Calculated properties

Within SevenNet-0 (machine-learned potential), Fe3AlY4I4 in No. 8 (remark: doubtful: it includes the strain energy of another functional's geometry) is found to have an energy of mixing from YAlI and YFeI in the P-3m1 structure of -11.15 meV/atom.